First-principles data

Q: What does r²SCAN give for the 197Au Mössbauer spectrum of Ta4AuAlC2 (P-6m2)?
A: The Au Mössbauer ΔEQ is -4.15 mm/s, the principal EFG component Vzz at the Au site is -39.1 ×10²¹ V/m² and the electric field gradient asymmetry η at the gold nucleus is 0.00.

Task: estimate the r²SCAN result for the Mössbauer signal from 193Ir nuclei in Fe3Ir (P63/mmc).
Answer: Ir Mössbauer ΔEQ -0.74 mm/s, principal EFG component Vzz at the Ir site -4.36 ×10²¹ V/m² and electric field gradient asymmetry η at the iridium nucleus 0.79

Task: estimate the r²SCAN result for the Mössbauer signal from 197Au nuclei in BaAuF6 (P-1).
Answer: Au Mössbauer ΔEQ -2.63 mm/s, principal EFG component Vzz at the Au site -24.7 ×10²¹ V/m² and electric field gradient asymmetry η at the gold nucleus 0.12

Task: estimate the r²SCAN result for the 193Ir Mössbauer spectrum of CrNi2Ir (I-4m2).
Answer: Ir Mössbauer ΔEQ 0.11 mm/s, principal EFG component Vzz at the Ir site 0.73 ×10²¹ V/m² and electric field gradient asymmetry η at the iridium nucleus 0.29

Q: What does r²SCAN give for the 197Au Mössbauer spectrum of Pd2AuZn3 (P4/mmm)?
A: The Au Mössbauer ΔEQ is 0.82 mm/s, the principal EFG component Vzz at the Au site is 7.76 ×10²¹ V/m² and the electric field gradient asymmetry η at the gold nucleus is 0.00.

Task: estimate the r²SCAN result for the 197Au Mössbauer spectrum of KAu(NO3)4 (P21/c).
Answer: Au Mössbauer ΔEQ 0.61 mm/s, principal EFG component Vzz at the Au site 5.66 ×10²¹ V/m² and electric field gradient asymmetry η at the gold nucleus 0.22

Task: estimate the r2SCAN+rVV10 result for the Mössbauer signal from 197Au nuclei in AuBiSb (C2).
Answer: Au Mössbauer ΔEQ 2.74 mm/s, principal EFG component Vzz at the Au site 25.8 ×10²¹ V/m² and electric field gradient asymmetry η at the gold nucleus 0.11

Q: What does r²SCAN give for the 197Au Mössbauer spectrum of Sc4CuAuC2 (P-6m2)?
A: The Au Mössbauer ΔEQ is 1.45 mm/s, the principal EFG component Vzz at the Au site is 13.7 ×10²¹ V/m² and the electric field gradient asymmetry η at the gold nucleus is 0.00.